B2GP-PLYP-D3(BJ)//ωB97X-D3(BJ) run on gas-phase reaction e + BHI → BI + H⁺ + 2e (remark: not checked against measurements) finished: thermochemical reaction threshold ΔE(0 K) = 16.56 eV
ωB97M-V//ωB97X-D3(BJ) run on electron-impact cracking of InH2Cl gas to InH2⁺ + Cl + 2e⁻ (remark: not checked against measurements) finished: thermochemical reaction threshold ΔE(0 K) = 10.88 eV
CCSD(T)//ωB97X-D3(BJ) run on gas-phase dissociative ionization e⁻ + Ga(vinyl)3 → Ga(vinyl)2 + C2H3⁺ + 2 e⁻ (remark: not checked against measurements) finished: thermochemical reaction threshold ΔE(0 K) = 12.34 eV
r2SCAN-D4//ωB97X-D3(BJ) run on gas-phase dissociative electron attachment e⁻ + Hf(OtBu)2 → Hf(OtBu) + OtBu⁻ (remark: not checked against measurements) finished: thermochemical reaction threshold ΔE(0 K) = 3.29 eV